crystal	space group	theory	result
NaLiAg2HfS4	P-42m	MACE-MPA-0 (machine-learned potential)	Hill-averaged shear modulus GH 15.49 GPa; Young's modulus E in the Hill approximation 39.43 GPa; frequency of the highest optical mode at Γ in the computed cell 382.4 cm^-1; energy relative to the composition-weighted average of NaAg3HfS4 and NaLi3HfS4 in their P-43m forms -5.932 meV per atom; Voigt-Reuss-Hill Poisson ratio ν_VRH 0.272; longitudinal sound speed in the polycrystalline material 3.527 km/s
W2Cr3Mo	No. 38	PET-OMat-S (machine-learned potential)	Hill-averaged shear modulus GH 113.1 GPa; Young's modulus E in the Hill approximation 294.6 GPa; frequency of the highest optical mode at Γ in the computed cell 305.5 cm^-1; energy relative to the composition-weighted average of WCr2 and WMo2 in their I4/mmm forms 32.88 meV per atom; Voigt-Reuss-Hill Poisson ratio ν_VRH 0.302; longitudinal sound speed in the polycrystalline material 5.689 km/s
In2Pb	No. 12	PET-MAD-S 1.6 (machine-learned potential)	Hill-averaged shear modulus GH 4.40 GPa; Young's modulus E in the Hill approximation 12.77 GPa; Voigt-Reuss-Hill Poisson ratio ν_VRH 0.450; longitudinal sound speed in the polycrystalline material 2.370 km/s; polycrystalline shear wave velocity 0.714 km/s; Debye temperature (elastic) 79.77 K
La2Cu	No. 164	PET-OMat-S (machine-learned potential)	Hill-averaged shear modulus GH 7.73 GPa; Young's modulus E in the Hill approximation 21.47 GPa; elastic tensor component C11 42.02 GPa; elastic tensor component C12 23.06 GPa; elastic tensor component C13 27.09 GPa; elastic tensor component C33 56.80 GPa